{"formula": "BiAs2S4", "sg": "P1, No. 1", "case": "substitutional tellurium impurity at the bismuth site (Te(Bi)) (site 1 of 2), substituted fraction x = 1/4", "xc": "SCAN+rVV10", "remark": "doubtful: it includes the strain energy of another functional's geometry", "substitutional energy [eV]": 1.46}
{"formula": "Co4Ga3Sn", "sg": "R-3m, No. 166", "case": "neutral cobalt vacancy (V(Co)) (next to 6 Co, 7 Ga and 1 Sn), calculated in a cell of 32 atoms", "xc": "r²SCAN+rVV10", "remark": "doubtful: the run may have ended in a false, metastable or unconverged electronic or spin state", "N(E) within ~0.4 eV of EF [states/eV per atom]": 0.437, "spin polarisation near the Fermi level [%]": 1.23, "cell spin magnetic moment [μ_B]": 9.616, "largest atomic spin magnetic moment [μ_B]": 0.929}